Computed values

With rev-vdW-DF2, we obtain for HfNbCN (R3m) (remark: doubtful: it includes the strain energy of another functional's geometry) a formation energy from the elements of -1.23 eV/atom. With PBE+D3(BJ), we obtain for SnCuO2 (P4mm) a formation energy from the elements of -0.82 eV/atom. Calculations on BaMgFeH6 (F-43m) with DFT (PBE) yield a formation energy from the elements of -0.34 eV/atom. With DFT (LDA), we obtain for Hf3Mo3C2N4 (P3m1) a formation energy from the elements of -0.93 eV/atom.